Computed values

Si2N2O (Cmc21), Ti on Si's site, charge -1, spin 1/2, about C1 symmetry, nucleus: Si with 1 O at 1.63 Å and 3 N at 1.67 to 1.74 Å, 3.02 Å from the atom with the most spin | DFT-HSE06 (remark: the isotropic part lacks core polarization) | Fermi-contact hyperfine coupling a for silicon-29 -13.6 MHz | ²⁹Si anisotropic HFCC A_aniso (A∥ = A_iso + 2A_aniso) -1.18 MHz
SiO₂/4H-SiC (polar faces), interstitial C (charge +1; spin moment 1 μB; 4.3 Å into the 4H-SiC from the interface at the Si face (0001) of 4H-SiC; nearest its centre are C at 0.0 Å, C at 1.3 Å and Si at 1.8 Å) in a stack | PBEsol on HSE06 geometries (remark: atoms' shifts narrowly missed their lab check; one small model of the interface) | defect-induced C 1s XPS binding energy shift in the initial-state approximation, averaged over 2 atoms located 2.9 Å from the center of the defect 0.39 eV | defect-induced C 1s XPS binding energy shift in the initial-state approximation, averaged over 2 atoms located 3.1 Å from the center of the defect 0.61 eV | defect-induced Si 2p XPS binding energy shift in the initial-state approximation, averaged over 2 atoms located 3.2 Å from the center of the defect 0.36 eV | initial-state shift in the 1s binding energy of one carbon atom caused by the defect centered 3.3 Å away 0.76 eV | initial-state shift in the 2p binding energy of one silicon atom caused by the defect centered 3.4 Å away 0.40 eV
diamond-cubic Ge, substitutional Br, charge +1, no free-carrier scattering, 1e20 defects/cm³ | HSE06 (partly with r²SCAN force constants) + T-matrix and Boltzmann transport (remark: the same calculation in r2SCAN missed its lab check on dopants that give free carriers; rough, as its electronic state depends on the k-points; rough, as an atom is too loosely held to be harmonic) | κph at T = 200 K 40.9 W/m·K | κph at T = 400 K 25.0 W/m·K | κph at T = 600 K 18.3 W/m·K
the reaction cyclo[CH2CH2CHCHCH]* → CpH* + H* on Al/Ni-terminated NiAl(110) | rev-vdW-DF2 | TS C···H distance (bond cleavage) 1.64 Å | ν_imag of the transition state (magnitude, slab frozen) 571 cm⁻¹ | net QTAIM charge on the adsorbate in the transition state -0.37 e | E_ZPE(TS) − E_ZPE(IS) -0.16 eV
α-quartz SiO₂ (P3₂21), N-for-O substitution next to a H interstitial defect, charge +1, C1 symmetry, local vibrational mode: the only one, mainly a stretch of N-H | DFT-r2SCAN | proportion of the vibrational mode's kinetic energy localised on the hydrogen of the defect 0.93 | proportion of the vibrational mode's kinetic energy localised on the nitrogen of the defect 0.07 | tilt of the defect H atom's oscillation direction away from the c-axis 80 deg
breakdown of RuCl₂(CO)₂* into RuCl₂(CO)* and CO* on an Ru(0001) surface carrying a preadsorbed I layer of 4.9 atoms per nm², 1.02 nm² cell | rev-vdW-DF2 (remark: this method puts whole depositions too far uphill) | ΔE of reaction with adsorbates at infinite separation -1.16 eV
O interstitial defect in a low-density amorphous InGaZnO₄ network (5.24 g cm⁻³), at a site where it rests at charge 0 as a peroxide ion, with O bonded to Ga at 1.91 Å, Ga at 1.95 Å, and O bonded to In at 2.17 Å, Fermi level at the conduction band minimum, against ½O2 | DFT-HSE06 (remark: a learned potential made the glass; not checked against measurements, and a related check on crystals missed; a single hole may be bound too weakly; one site in one model; a lower form of another sort isn't counted) | energy required to form the defect in charge state -1 0.55 eV
non-crystalline TiO₂ with 4.1 OH groups per square nanometre and Ru(CO)₃(tmm·H) grafted onto O by reaction of Ru(tmm)(CO)₃ with a surface O-H group, reaction Ru(CO)3(tmm·H)* + H2 → RuH(CO)3(tmm·H)* + H* (with that H on an atom that held the fragment, and then RuC7H8O3 leaves to the gas), 1.46 nm² cell, gas at 10 Pa | transition-state theory on ωB97M-V//r²SCAN+rVV10 (remark: not checked against measurements; one patch of a glass that a learned potential made) | Arrhenius activation energy for product desorption into the gas phase at 250 °C 0.84 eV | lg(k_des/s⁻¹) for gaseous product desorption, T = 250 °C 10.4
Hf₀.₅Zr₀.₅O₂:Ga,Sc (antipolar Pbca, Ga = 6.25% of cations, Sc = 6.25% of cations, compensating V_O = 3.12% of O sites), stress-free, one quasi-random Hf14Zr14Ga2Sc2O62 cell | DFT-r2SCAN (remark: not checked against measurements; a more distorted form of the stress-free polar phase is lower) | ΔE vs. Pca2_1 -6.0 meV per formula unit
lead zirconium titanium oxide (Pb₂ZrTiO₆) (R3m), Cr interstitial defect | DFT-r2SCAN (remark: a lower state may be missing) | number of singly occupied orbitals in the +6 charge state 0.0 | number of singly occupied orbitals in the +5 charge state 1 | number of singly occupied orbitals in the +4 charge state 2 | number of singly occupied orbitals in the +3 charge state 3 | number of singly occupied orbitals in the +2 charge state 4 | on-site magnetic moment of Cr in the +5 charge state, integrated over the PAW sphere 1.03 μ_B
the gas-phase dissociative electron attachment e⁻ + ZrCl2(OMe) → ZrCl(OMe)⁻ + Cl | ωB97M-V//ωB97X-D3(BJ) (remark: not checked against measurements) | thermochemical threshold Eth(0 K) 4.29 eV
hydrogen-passivated Si(100)-2×1 surface with a single H on every dimer atom, C atom (in C5H13AlO; bonded to 3 H and Al; one of 2 alike) of reacted AlMe2(OiPr) (inserted into a surface Si-Si bond), coverage 0.85 per nm² | r²SCAN ΔSCF on r²SCAN+rVV10 geometries (remark: its lab check passed, but had no case like this; other products may be lower) | C 1s XPS peak position on a binding-energy scale zeroed at the adsorbate-free surface's vacuum level and calibrated with one measured line 287.91 eV
dissociative electron attachment to gas-phase WOF yielding F⁻ and WO | ωB97M-V//ωB97X-D3(BJ) (remark: not checked against measurements; a ground state's spin is unsure) | thermochemical threshold Eth(0 K) 2.44 eV
Ni₃Sn₄ intermetallic (C2/m), r2SCAN structure, axes b < c < a | r²SCAN with spin–orbit coupling | average Fermi velocity 6.79 ×10⁵ m/s
gas-phase oxidative addition Ru(dmbd)(CO)2 + CH3OH → RuH(CH3O)(dmbd)(CO)2, dmbd: 2,3-dimethylbutadiene | r²SCAN-D4//ωB97X-D3(BJ) (remark: the same calculation in ωB97M-V missed its lab check on activation energies; part of the path wasn't followed, so the barrier may be higher) | activation enthalpy at 298 K relative to the separated reactants on the singlet surface 64.3 kJ/mol
bare W(110) slab, reaction [C4H7O]* + Mo(CO)6 → [C4H7O]Mo(CO)5* + CO at a full inhibitor layer of butanal (bound by butanal → C4H7O* + ½ H2; 4.0 per nm²), 1.48 nm² cell | rev-vdW-DF2//r²SCAN+rVV10 (remark: not checked against measurements) | final-state energy with products adsorbed, relative to reactants at infinite separation 1.57 eV
a-GaZnO (Ga:Zn = 1:1), O atom (of those within 4 Å) whose 1s level changes most at an O vacancy (charge +2) | r²SCAN ΔSCF (remark: not checked against measurements; a learned potential made the glass; without the cell's charged background, about 0.2 eV higher per unit of positive charge; some sites include a lasting rearrangement of the glass) | average O 1s chemical shift from the mean oxygen binding energy in the defect-free film (8 sites) 0.59 eV | lowest O 1s core-level shift among 8 sites, relative to the mean O 1s binding energy of the defect-free film -1.02 eV | O 1s core-level binding energy shift relative to the O average in the defect-free film (maximum over 8 sites) 1.34 eV
NaAuSn intermetallic (Pnma), r2SCAN structure, axes b < a < c | r²SCAN with spin–orbit coupling | average Fermi velocity 7.65 ×10⁵ m/s
clean α-Al₂O₃(0001) surface with an adsorbed Ni_3 cluster, unreacted with the surface | DFT-PBEsol (remark: the same calculation in r2SCAN+rVV10 missed its lab check; the heaped form may be barely stable, or a saddle; the flat form isn't level) | energy of the heaped or upright form less the flat-lying form 0.65 eV
Ag (Fm3̄m) | LAK (remark: not checked against measurements) | ballistic-limit conductance per cross-sectional area, current crossing the (001) plane 0.855 ×10¹⁵ S/m² | ballistic-limit conductance per cross-sectional area, current crossing the (110) plane 0.907 ×10¹⁵ S/m² | ballistic-limit conductance per cross-sectional area, current crossing the (111) plane 0.868 ×10¹⁵ S/m² | mean ballistic G/A, averaged over all planes 0.881 ×10¹⁵ S/m²
clean CoSi₂(111) surface with Si–Co–Si trilayer termination, surface Si atom (bonded to 3 Co and 3 Si, and to Br of the adsorbate; level with the adsorbate-free surface's top heavy atom) beside reacted HBr (split into Br (on Co and Si) and H (on Co)), coverage 0.91 per nm² | RPBE ΔSCF on r²SCAN+rVV10 geometries (remark: its lab check passed, but had no case like this; other products may be lower) | Si 2p3/2 core-level binding energy (CLBE, Fermi-level reference, aligned to one measured peak) 99.52 eV | silicon 2p3/2 core-electron binding energy shift (ΔCEBE) from the same level in the substrate 0.02 eV
Si₃Ge:In (P-4m2, [In] = 7.5×10²⁰ cm⁻³, 6.25% of Ge sites), ordered alloy, periodic array of neutral dopants, at the undoped r2SCAN lattice, no spin-orbit coupling | LAK on r²SCAN geometries (remark: not checked against measurements) | valence band edge shift due to doping (lowest split component) -0.804 eV | weight of the lowest split VBM level in the spectral function 9 % | shift caused by doping in the second lowest of the levels split from the top of the valence band 0.172 eV | spectral weight in the next-to-lowest level arising from valence band edge splitting 89 %
HF₂⁻-induced rupture of the Si–C bond of Si(CH₂SiH₃)F₂-CH₂SiH₃ (a molecular model of SiC or SiCO) in aqueous media, 3 further explicit waters, etchant at 1 mol/L, associative path | B3LYP-D4/C-PCM (remark: this method missed its lab check) | Gibbs free energy at 25 °C of the upper point relative to the lower point (points taken from the ωB97M-V barrier) 165.7 kJ/mol
Ru(EtCp)2 adsorbed on bare bixbyite Y2O3(111), coverage 0.52 per nm², intact | r²SCAN+rVV10 | net Bader charge of the adsorbate -0.03 e | vacuum level shift ΔE_vac due to adsorption -0.64 eV